Computed values

According to hybrid DFT (HSE06), a hafnium–oxygen divacancy (Va_Hf–Va_O) in m-HfO2 (charge -1, spin 1/2, on the O site with 3 Hf at a mean 2.08 Å, about C1 symmetry, nucleus: Hf with 7 O at 2.01 to 2.26 Å, 2.12 Å from the atom with the most spin) (remark: this charge is never the stable one; the isotropic part lacks core polarization) has a smallest-magnitude principal value of the ¹⁷⁷Hf hyperfine tensor of -20.9 MHz, a hafnium-177 hyperfine interaction tensor eigenvalue with the middle absolute value of -21.6 MHz and a ¹⁷⁷Hf A-tensor eigenvalue of largest magnitude of -24.0 MHz.
According to hybrid DFT (HSE06), an oxygen–zirconium divacancy (Va_O–Va_Zr) in monoclinic HfZrO4 (Pc) (polar orthorhombic phase, Hf and Zr in alternate (001) planes, charge -1, spin 1/2, on the O site with 1 Hf and 2 Zr at a mean 2.11 Å, about C1 symmetry, nucleus: Hf with 7 O at 2.09 to 2.23 Å, 2.09 Å from the atom with the most spin) (remark: this charge is never the stable one; the isotropic part lacks core polarization) has a smallest-magnitude principal value of the ¹⁷⁷Hf hyperfine tensor of -15.8 MHz, a hafnium-177 hyperfine interaction tensor eigenvalue with the middle absolute value of -17.0 MHz and a ¹⁷⁷Hf A-tensor eigenvalue of largest magnitude of -19.0 MHz.